Within r2SCAN+rVV10//rev-vdW-DF2, RuCl2(CO)3 adsorbed on Ru(0001) already carrying 7.9 CO adsorbates per square nanometre (1.02 nm² cell) (remark: the same calculation in rev-vdW-DF2 missed its lab check on clean surfaces) is found to have an E<sub>ads</sub> (negative if bound) of -3.21 eV.